{"compound": "wurtzite AlN", "space_group": "P63mc", "system": "Ge on Al's site next to interstitial H, charge +1, spin 1/2, about Cs symmetry, nucleus: N with 4 Al at 1.87 to 1.90 Å, 2.32 Å from the atom with the most spin", "method": "PBEsol on HSE06 geometries", "remark": "this charge is never the stable one", "a_iso(¹⁴N) [MHz]": 7.40, "¹⁴N anisotropic hyperfine constant b (A∥ = a + 2b) [MHz]": 3.03, "CQ(¹⁴N) [MHz]": 0.09, "Voronoi spin population of the atom [electrons]": 0.057}